First-principles data

electron-attachment-induced fragmentation of vapor-phase SbOBr3 into SbOBr2⁻ and neutral Br; ωB97M-V//ωB97X-D3(BJ) (remark: not checked against measurements); thermochemical threshold at 0 K -2.05 eV